DFT results

formula & symmetry & case & functional & remark & result \\
\hline
Sr$_{2}$CaO$_{3}$ & Fddd, no. 70 & - & HSE & - & calculated widest DOS gap near the Fermi level E$_{F}$ 4.881 eV; calculated E$_{gap}$ (HOMO-LUMO) 4.881 eV \\
MoSn2 & I4/mcm & Ge substituting for Sn, 1 in 16 & MACE-MPA-0 (machine-learned potential) & - & substitution energy E$_{sub}$ 0.25 eV \\
B2 PdAl & Pm-3m & Ta substituting for Pd, 1 in 16 & HSE12s & - & N(E) within ~0.4 eV of E$_{F}$ 0.278 states/eV per atom \\
Cs$_{6}$Cd$_{6}$SCl$_{11}$Br$_{6}$ & C2/m, no. 12 & - & revTPSS & - & maximum spin magnetic moment on a single atom 0.495 μ_B \\
Ba$_{3}$TiSn$_{2}$O$_{9}$ & P-3m1, no. 164 & Lu$_\text{Ba}$ center (site 1 of 2), 1 in 6 & HSE & - & calculated widest DOS gap near the Fermi level E$_{F}$ 3.779 eV; calculated E$_{gap}$ (HOMO-LUMO) 0.000 eV \\
Mg3La3Au2In & P-62m & (10-10) surface, 13.1 Å film & r²SCAN & - & N(E) within ~0.2 eV of E$_{F}$ 0.746 states/eV per atom \\
cubic calcium metasilicate perovskite & - & W$_\text{Si}$ center, 1 in 8 & r²SCAN & - & lattice constant a 3.630 Å; mean distance between the dopant and its 6 nearest neighbours 1.956 Å; per-atom volume change ΔV/V$_{0}$ 5.074 % \\
BaZnGe$_{3}$ & I4mm, no. 107 & - & PET-OMat-S (machine-learned potential) & - & min. optical phonon freq. at Γ (imag. as negative) 79.53 cm^-1 \\
ScCo$_{4}$Zn & F-43m, no. 216 & neutral V$_\text{Zn}$ center, 24-atom cell & HSE12s & - & N(E) within ~0.4 eV of E$_{F}$ 0.367 states/eV per atom; spin polarization P close to the Fermi level -11.95 %; net spin magnetic moment per cell 25.96 μ_B; maximum spin magnetic moment on a single atom 2.090 μ_B \\
MgSc$_{2}$Sn & P4/mmm, no. 123 & neutral Sc$_\text{Sn}$ center, 32-atom cell & HSE12s & - & N(E) within ~0.4 eV of E$_{F}$ 0.794 states/eV per atom \\
Ti$_{2}$CrIr & P4/mmm, no. 123 & Ag$_\text{Ir}$ center, 1 in 8 & r²SCAN & doubtful: the cells may be in different spin or electronic states, so their differences needn't come from the stated change & substitution energy E$_{sub}$ 1.86 eV \\
Ga$_{4}$As$_{3}$Bi & P-43m, no. 215 & - & r²SCAN & - & calculated bandgap energy 0.00 eV \\
(100) La$_{5}$P$_{4}$As surface & Immm, no. 71 & 8.5 Å film & r2SCAN+SOC & doubtful: it includes the strain energy of another functional's geometry & E$_{surf}$ 1.21 J m⁻² \\
(010) Ga$_{2}$Al$_{3}$As$_{5}$ surface & Cm, no. 8 & 4.0 Å film & HSE & - & calculated bandgap energy 2.48 eV \\
LiScI$_{4}$ & C2/m, no. 12 & - & DFT-LDA & - & min. optical phonon freq. at Γ (imag. as negative) 55.46 cm^-1 \\
Sc$_{2}$SnAs & R-3m, no. 166 & neutral Sc$_\text{Sn}$ center, 28-atom cell & HSE12s & - & N(E) within ~0.4 eV of E$_{F}$ 0.436 states/eV per atom \\